Task: estimate the r²SCAN with HSE06 band edges result for Sr vacancy in SrSnSi3O9 (P-6c2) (in the growth that favours it most) (remark: further charges may be stable).
Answer: energy of defect formation with the Fermi level at the gap centre 2.58 eV

Q: What does DFT-HSE06 give for the Ge vacancy in clinopyroxene magnesium metagermanate (#15) (remark: further charges may be stable)?
A: The double donor level (+/2+) above Ev is 0.95 eV, the double donor level (+/2+) below Ec is 3.64 eV, the donor level (0/+) above Ev is 1.23 eV, the donor level (0/+) below Ec is 3.36 eV, the acceptor level (−/0) above Ev is 2.49 eV and the acceptor level (−/0) below Ec is 2.10 eV.

Task: estimate the DFT-HSE06 result for a random alloy of In0.369Ga0.631P (F-43m).
Answer: theoretical band gap in the presence of spin-orbit coupling 2.13 eV and theoretical band gap bowing parameter 0.73 eV

Q: What does DFT-HSE06 give for a Fe atom occupying an Al lattice site in BiAl₂Sb (#122)?
A: The acceptor level (−/0) above Ev is 0.23 eV and the acceptor level (−/0) below Ec is 1.03 eV.

Task: estimate the DFT-r2SCAN result for the HgAg₂SiS₄ (110) surface (#31) (top layer Hg, then S, from the bulk band edges).
Answer: ionization energy 5.53 eV

Q: What does r²SCAN with HSE06 band edges give for a N atom occupying an O lattice site in T-yttrium tantalate (remark: further charges may be stable)?
A: The 300 K emission peak width (FWHM) for capture of a CBM electron by the 0 charge state is 0.71 eV.

Q: What does DFT-r2SCAN give for an isolated Al solute atom in NiTi₅Sb₃ (#193) (remark: it replaces Ni; with a chemical potential of -0.71 eV for the replaced atom)?
A: The impurity solution energy relative to its pure element is -0.86 eV.

Task: estimate the DFT-r2SCAN result for the holmium orthophosphate (110) surface (#141) (top layer 2 O, then HoP, from the bulk band edges) (remark: 4f levels left out).
Answer: EA 1.37 eV